Calculations on ZrTi₂N₃ (P3̄m1) (-1.5% uniaxial strain along [0001]) with LAK yield an average DOS within approximately ±0.2 eV of the Fermi level of 0.355 states/eV per atom. With PBE+D3(BJ), we obtain for ZrPtAs₂Cl₂ (P2/m) (at 1.5 GPa) an average DOS within approximately ±0.2 eV of the Fermi level of 0.387 states/eV per atom. Calculations on MgRuAs₂ (R3m) with LDA yield an average DOS within approximately ±0.2 eV of the Fermi level of 0.888 states/eV per atom and a mean carrier speed at the Fermi energy of 3.440 10⁵ m/s. Calculations on Fe₂PtPd₃Ni₂ (Amm2) with PBE yield an average DOS within approximately ±0.2 eV of the Fermi level of 0.786 states/eV per atom, a degree of spin polarisation around EF of -60.31 % and a max. atomic spin moment ms of 3.139 Bohr magnetons. Calculations on TiTaMo (Imma) (+5.4% shear strain between [100] and [001]) with LDA yield an average DOS within approximately ±0.2 eV of the Fermi level of 0.829 states/eV per atom. With PBE, we obtain for CoRuNi2Ge4 (Pm) (+2.4% uniaxial strain along [010], other dimensions held) an average DOS within approximately ±0.2 eV of the Fermi level of 0.392 states/eV per atom. With PBEsol, we obtain for rock-salt scandium nitride an average DOS within approximately ±0.2 eV of the Fermi level of 0.031 states/eV per atom, a G_Hill of 166.4 GPa, an E_Hill of 396.4 GPa, a stiffness matrix element C11 of 429.5 GPa, a stiffness matrix element C12 of 106.4 GPa and a stiffness matrix element C44 of 169.7 GPa. Calculations on LaNi₂P₂ (I4/mmm) with PBE yield an average DOS within approximately ±0.2 eV of the Fermi level of 0.388 states/eV per atom. Calculations on Ga₂Sb₂Se₃Te₃ (C2/m) with LDA yield an average DOS within approximately ±0.2 eV of the Fermi level of 0.263 states/eV per atom. Calculations on TaNiAl₂ (I4̄m2) with optB86b-vdW yield an average DOS within approximately ±0.2 eV of the Fermi level of 0.777 states/eV per atom and a mean carrier speed at the Fermi energy of 3.227 10⁵ m/s. With vdW-DF-cx, we obtain for delta-NbNi₃ (+1.2% biaxial strain in the (010) plane) an average DOS within approximately ±0.2 eV of the Fermi level of 0.660 states/eV per atom, a strain energy per atom of 4.542 meV atom⁻¹ and a mean in-plane normal stress in the tension-positive convention of 4.879 GPa. With LDA, we obtain for RuCoAl₂ (P4/mmm) an average DOS within approximately ±0.2 eV of the Fermi level of 0.556 states/eV per atom and a mean carrier speed at the Fermi energy of 4.009 10⁵ m/s. Calculations on alpha-Sn (Fd-3m) (-1.5% uniaxial strain along [111]) with PBE+D3(BJ)+SOC yield an average DOS within approximately ±0.2 eV of the Fermi level of 0.065 states/eV per atom. With PBE, we obtain for Ba₂NbSnO₆ (P4/mmm) (at 5 GPa) (remark: doubtful) an average DOS within approximately ±0.2 eV of the Fermi level of 0.241 states/eV per atom. With PBE, we obtain for manganese gallium nitride (Pm3̄m) an average DOS within approximately ±0.2 eV of the Fermi level of 0.715 states/eV per atom, a degree of spin polarisation around EF of -29.79 % and a max. atomic spin moment ms of 1.032 Bohr magnetons. Experimentally, it has an ordered moment of 2.34 μB (cubic, for Mn, 4.2 K). Calculations on Si₄GeSn₃ (P2) (+2% uniaxial strain along [010]) with PBEsol yield an average DOS within approximately ±0.2 eV of the Fermi level of 0.048 states/eV per atom, a strain energy per atom of 2.400 meV atom⁻¹ and a tension-positive uniaxial stress of 1.562 GPa. With WC, we obtain for RuCuAg (I4mm) an average DOS within approximately ±0.2 eV of the Fermi level of 0.887 states/eV per atom and a mean carrier speed at the Fermi energy of 3.954 10⁵ m/s. Calculations on LiGaSTe (Pm) with PBEsol (remark: doubtful: the cell's symmetry or starting geometry may have kept it from a lower structure) yield an average DOS within approximately ±0.2 eV of the Fermi level of 0.162 states/eV per atom. With rev-vdW-DF2, we obtain for CrTeO₆ (P4mm) (at 5 GPa) (remark: doubtful) an average DOS within approximately ±0.2 eV of the Fermi level of 0.119 states/eV per atom. Calculations on RuCoNiSi₆ (P3m1) (-1% uniaxial strain along [1-100]) with r2SCAN yield an average DOS within approximately ±0.2 eV of the Fermi level of 0.309 states/eV per atom. With SCAN, we obtain for Sc₃CoC₄ (Immm) (-3% uniaxial strain along [100]) an average DOS within approximately ±0.2 eV of the Fermi level of 0.355 states/eV per atom. Calculations on BiSbO₂Te₂ (Cmmm) with r2SCAN yield an average DOS within approximately ±0.2 eV of the Fermi level of 0.342 states/eV per atom. With PBEsol, we obtain for hexagonal niobium diboride (-2% uniaxial strain along [0001]) an average DOS within approximately ±0.2 eV of the Fermi level of 0.317 states/eV per atom, a mean carrier speed at the Fermi energy of 8.439 10⁵ m/s, a strain energy per atom of 4.272 meV atom⁻¹ and a tension-positive uniaxial stress of -7.177 GPa. Calculations on HgSnSTe (P4/mmm) (at 4 GPa) with LDA yield an average DOS within approximately ±0.2 eV of the Fermi level of 0.254 states/eV per atom and a mean carrier speed at the Fermi energy of 7.898 10⁵ m/s.